Simulation summary

Task: estimate the LDA result for Pb-substituted perovskite BaTiO3 (4 Pb on Ba sites per 8 formula units) (one quasi-random structure, cell and atomic positions fully optimized) (remark: not checked against measurements).
Answer: excess energy over a mechanical mixture of 0.5 perovskite BaTiO3 and 0.5 perovskite PbTiO3 7.5 meV per formula unit